Simulation summary

TiK2O3 (space group Cmcm, #63), Hf atom occupying a Ti lattice site (Hf_Ti), 1/6 substitution
functional: HSE06
calculated largest gap near E_F: 5.324 eV
calculated energy separation between the highest filled and lowest empty states: 5.324 eV

Ge5S2Se2Te (space group Cm), neutral Se vacancy (site 2 of 2), 30-atom cell
functional: HSE06
remark: doubtful: the cells may differ in a second way, such as a distortion that only some of them made, so their differences needn't come from the stated change
calculated largest gap near E_F: 0.427 eV
calculated energy separation between the highest filled and lowest empty states: 0.427 eV

JBW zeolite SiO2, neutral O vacancy (V_O) (site 1 of 4), simulation box of 36 atoms
functional: AM05
calculated largest gap near E_F: 5.348 eV
calculated energy separation between the highest filled and lowest empty states: 5.348 eV
experimental value: undoped SiO2 (amorphous, fused silica): band gap = 9.0 eV (298 K)

SrHOBr (space group C2/m, #12), N atom occupying an O lattice site (N_O), 1/8 substitution
functional: DD-RSH-CAM
remark: doubtful
calculated largest gap near E_F: 5.289 eV